rev-vdW-DF2 predicts that AlCpCl2 adsorbed on Al-terminated RuAl(100) has a ΔZPE of adsorption of -0.02 eV, a net Bader charge of the adsorbate of -0.45 e, a change in work function due to adsorption of one adsorbate per 1.07 nm² of 0.40 eV and a wavenumber of the stiffest harmonic adsorbate mode of 3122 cm-1.

RPBE//r2SCAN+rVV10 gives 2,2,6,6-tetramethyl-3,5-heptanedione (enol) adsorbed on clean Cu(111) surface (supercell area of 1.48 nm²) (remark: not checked against measurements) an adsorption energy of the intact molecule, negative when bound of 0.87 eV.